Q: What does MACE-MPA-0 (machine-learned potential) give for TaNb2Co9 [R-3m] (remark: without LO-TO splitting)?
A: The highest optical phonon frequency at Γ is 263 cm^-1.

Q: What does r2SCAN+D3(BJ)-ATM give for the (001) face of barite (BaSO₄) (10.7 Å film)?
A: The ionization potential is 6.93 eV.

Q: What does PBEsol give for TiNbAl [P6₃/mmc]?
A: The lowest Γ-point phonon frequency excluding acoustic modes (imaginary reported as negative) is 115.8 cm^-1.

Q: What does PBEsol give for a two-dimensional (2D) nanosheet of NaAlP₂Se₆?
A: The EA is 3.89 eV.

Q: What does r2SCAN give for Rb₂MnI₆ [Fm-3m]?
A: The largest on-site spin moment is 3.725 Bohr magnetons.

Q: What does r2SCAN+rVV10 give for a neutral Cs vacancy (10-fold site) in Cs3PdH5 [P4/mbm] (36-atom cell) (remark: doubtful)?
A: The cell spin magnetic moment is 1 Bohr magnetons.

Task: estimate the PBEsol result for the (10-10) face of Sc₂AuAl₃ [P6₃/mmc] (13.9 Å film).
Answer: γ_surf 1.45 J m-2

Task: estimate the r2SCAN result for the Cd_Si defect in hexagonal WSi₂ (1 in 18) (remark: doubtful).
Answer: energy of substitution 2.10 eV

Task: estimate the rev-vdW-DF2 result for Hf₂NiP [P-1].
Answer: density of electronic states g(E) within roughly 0.4 eV on either side of the Fermi level 0.638 states/eV per atom

Task: estimate the PET-OMat-S (machine-learned potential) result for Pt₇SnSb₂ [I4/mmm].
Answer: bulk modulus K 162 GPa

Task: estimate the PBEsol result for Y₃GeTe₂ [C2/m].
Answer: density of electronic states g(E) within roughly 0.4 eV on either side of the Fermi level 0.320 states/eV per atom

Q: What does r2SCAN give for the (100) face of Zr₂Sb [I4/mmm] (6.1 Å film)?
A: The γ_surf is 1.59 J m-2.

Q: What does LDA give for BiI₂Br [P1]?
A: The bulk modulus K is 16 GPa.

Q: What does PBEsol give for Cd₂Cu₃Ga [P6₃/mmc] (remark: doubtful)?
A: The density of electronic states g(E) within roughly 0.4 eV on either side of the Fermi level is 0.190 states/eV per atom.

Task: estimate the PBEsol result for SrGa2S4 [I422] (remark: doubtful: two programs disagree under PBEsol).
Answer: volume 22.9 Å^3/atom

Q: What does HSE06 give for Bi substituting for Se in BaAg2SiSe2Te2 [C2] (1 in 8)?
A: The computed widest DOS gap near the Fermi level EF is 0.779 eV and the computed electronic gap between occupied and empty levels is 0.000 eV.